When the (010) surface of monoclinic Zn3NiY (P2_1/m, #11) (film thickness 8.0 Å) is calculated with PBEsol, the E_surf is 1.4 J m⁻².
When the (100) surface of tetragonal Rh3BSn (I4/mcm, #140) (film thickness 5.7 Å) is calculated with PBEsol, the E_surf is 1.9 J m⁻².
When the (010) surface of Ca4AuSnN2 (Amm2) (5.2 Å film) is calculated with r²SCAN+SOC (remark: doubtful: it includes the strain energy of another functional's geometry), the E_surf is 1.2 J m⁻².
We ran r²SCAN+SOC on the (100) surface of tetragonal AuRh2Zr2 (P4/mbm, #127) (film thickness 7.3 Å) (remark: doubtful: the cells may differ in a second way, such as a distortion that only some of them made, so their differences needn't come from the stated change) and found that its E_surf is 1.9 J m⁻².
When the (100) surface of tetragonal PtY5Se4 (I4/mmm, #139) (film thickness 4.0 Å) is calculated with PBEsol, the E_surf is 1.1 J m⁻².
When the (100) surface of CaRh2Ge2 (P4/nmm) (6.3 Å film) is calculated with r²SCAN, the E_surf is 1.2 J m⁻².
When the (010) surface of Ta10Nb3 (P-1) (16.2 Å film) is calculated with r²SCAN, the E_surf is 2.8 J m⁻².
When the (010) surface of orthorhombic TiScN (Pnma, #62) (film thickness 9.4 Å) is calculated with PET-OMat-S (machine-learned potential), the E_surf is 1.7 J m⁻².
When the (111) surface of cubic Sn2Rh (Fm-3m, #225) (film thickness 10.9 Å) is calculated with MACE-MPA-0 (machine-learned potential), the E_surf is 0.7 J m⁻².
When the (100) surface of tetragonal GaPd2CaGe (P4/nmm, #129) (film thickness 8.3 Å) is calculated with r²SCAN+rVV10+SOC (remark: doubtful: it includes the strain energy of another functional's geometry), the E_surf is 1.3 J m⁻².
We ran r²SCAN on the (010) surface of orthorhombic RuMo2V3 (Cmmm, #65) (film thickness 12.8 Å) and found that its E_surf is 2.9 J m⁻².
When the (100) surface of monoclinic Ni2Pt3Co (C2/m, #12) (film thickness 6.5 Å) is calculated with MACE-MPA-0 (machine-learned potential), the E_surf is 1.6 J m⁻².
When the (100) surface of tetragonal GaAu2MgBa (I-4m2, #119) (film thickness 6.6 Å) is calculated with PET-MAD-S 1.6 (machine-learned potential), the E_surf is 0.9 J m⁻².
When the (100) surface of CaGeO3 perovskite (Pnma) (5.3 Å film) is calculated with vdW-DF3-opt2 (remark: doubtful: it includes the strain energy of another functional's geometry), the E_surf is 1.1 J m⁻².
We ran r²SCAN+rVV10 on the (100) surface of Rh3NiB2 (C2/m) (16.4 Å film) and found that its E_surf is 2.8 J m⁻².
We ran MACE-MPA-0 (machine-learned potential) on the (001) surface of tetragonal Au8Pt (I4/mmm, #139) (film thickness 6.1 Å) and found that its E_surf is 1.0 J m⁻².
When the (100) surface of tetragonal ZnPdSrGe2 (I-4m2, #119) (film thickness 8.5 Å) is calculated with OFR2 (remark: doubtful: it includes the strain energy of another functional's geometry), the E_surf is 1.0 J m⁻².
When the (010) surface of monoclinic BiAgSrSe3 (P2_1/m, #11) (film thickness 8.4 Å) is calculated with rev-vdW-DF2 (remark: doubtful: it includes the strain energy of another functional's geometry), the E_surf is 0.6 J m⁻².
We ran HSE06 on the (110) surface of monoclinic Ag2F5 (C2/c, #15) (film thickness 9.6 Å) (remark: doubtful: it includes the strain energy of another functional's geometry) and found that its E_surf is -0.2 J m⁻².
When the (11-20) surface of trigonal Pd2SrBaP2 (P-3m1, #164) (film thickness 6.2 Å) is calculated with mBEEF (remark: doubtful: it includes the strain energy of another functional's geometry), the E_surf is 0.9 J m⁻².
When the (110) surface of tetragonal ZnBeS2 (I-42d, #122) (film thickness 5.4 Å) is calculated with LDA (remark: doubtful: it includes the strain energy of another functional's geometry), the E_surf is 0.9 J m⁻².
When the (010) surface of monoclinic AgLaCaTe3 (P2_1/m, #11) (film thickness 10.8 Å) is calculated with SevenNet-l3i5+D3(BJ) (machine-learned potential), the E_surf is 0.9 J m⁻².
When the (110) surface of orthorhombic Pt2Ta (Immm, #71) (film thickness 11.4 Å) is calculated with r²SCAN, the E_surf is 1.9 J m⁻².
When the (111) surface of Mg3Ga (Pm-3m) (12.5 Å film) is calculated with PBEsol, the E_surf is 0.6 J m⁻².